Computed values

Within r2SCAN meta-GGA, Ti3Ir2PdAl3 (space group No. 189) is found to have a lowest q = 0 optical phonon frequency ν_opt (minus sign if imaginary) of 96.32 cm⁻¹.